Calculated properties

formula & case & functional & remark & Ni 2p3/2 binding energy shift relative to the substrate peak [eV] \\
\hline
NiSi(010) (clean surface, Pnma indexing, b = shortest axis) & surface Ni atom (bonded to H and 4 Si, and to Si of the adsorbate; 0.1 Å above the adsorbate-free surface's top heavy atom) beside reacted SiH3 (split into SiH2 (on Ni and Si) and H (on Si)), coverage = 0.89/nm2 & RPBE ΔSCF on r2SCAN+rVV10 geometries & its lab check passed, but had no case like this; the thin slab distorts; the surface is metastable, as it has a lower form; other products may be lower & -0.68 \\